Calculations on UCs₂S₄ (space group I4/mmm) with r2SCAN+D4 yield a lowest optical phonon at the zone centre (negative if imaginary) of 50.55 cm⁻¹. Calculations on hexagonal USi₂ ((101̄0)-plane biaxial strain: +2%) with DFT-PBEsol yield a lowest optical phonon at the zone centre (negative if imaginary) of 172.4 cm⁻¹. In the lab, SiO2 (quartz, P3121) shows a refractive index of 1.55 (visible range) and a size of the birefringence of 0.009 (amethyst quartz). In the lab, SiO2 (α-quartz, P3121) shows an electronic permittivity of 2.4. With DFT (r2SCAN), we obtain for SiO₂ (space group I4₁/amd) a lowest optical phonon at the zone centre (negative if imaginary) of -30.33 cm⁻¹, a mean electronic relative permittivity of 1.819, a long-wavelength refractive index (mean over directions) of 1.349 and a birefringence (extraordinary less ordinary index) of -0.002. With DFT-PBEsol, we obtain for HfNi4Li (space group F-43m) a lowest optical phonon at the zone centre (negative if imaginary) of 121.1 cm⁻¹. With DFT-PBEsol, we obtain for BeSiAs₂ (space group Amm2) a lowest optical phonon at the zone centre (negative if imaginary) of 79.46 cm⁻¹. Calculations on HgF (space group I4/mmm) (pressure: 1 GPa) with r2SCAN+D3(BJ) yield a lowest optical phonon at the zone centre (negative if imaginary) of 43.80 cm⁻¹. With MACE-MPA-0 (machine-learned potential), we obtain for SnGeSeTe (space group R3m) a lowest optical phonon at the zone centre (negative if imaginary) of 58.63 cm⁻¹. Calculations on CuYC (space group P4₂/mmc) with hybrid DFT (HSE06) yield a lowest optical phonon at the zone centre (negative if imaginary) of 84.82 cm⁻¹. Calculations on ZrAu2Al (space group P63/mmc) with EAM (force field) yield a lowest optical phonon at the zone centre (negative if imaginary) of 39.95 cm⁻¹. With DFT-PBEsol, we obtain for U3Si (space group I4/mmm) (started as Fmmm) a lowest optical phonon at the zone centre (negative if imaginary) of 28.93 cm⁻¹. Calculations on orthoenstatite-type MgGeO₃ ((001)-plane biaxial strain: -0.75%) with DFT-PBEsol yield a lowest optical phonon at the zone centre (negative if imaginary) of 55.33 cm⁻¹. Calculations on Sr2TeI2 (space group R-3m) with MACE-MPA-0+D3(BJ) (machine-learned potential) yield a lowest optical phonon at the zone centre (negative if imaginary) of 46.51 cm⁻¹. Calculations on WTa₂TiS₈ (space group P2/m) with rVV10 yield a lowest optical phonon at the zone centre (negative if imaginary) of 28.24 cm⁻¹. Calculations on C10H8Br2Cl2N2Pd (space group P-1) with HSE06+D3(BJ) yield a lowest optical phonon at the zone centre (negative if imaginary) of 40.62 cm⁻¹. Calculations on Ti₂TaBa₃O₉ (space group P3̄m1) with MACE-MPA-0 (machine-learned potential) yield a lowest optical phonon at the zone centre (negative if imaginary) of 94.72 cm⁻¹. Calculations on Bi₃In₇As₂Sb₂ (space group R3m) with PET-MAD-S 1.6 (machine-learned potential) yield a lowest optical phonon at the zone centre (negative if imaginary) of 18.50 cm⁻¹.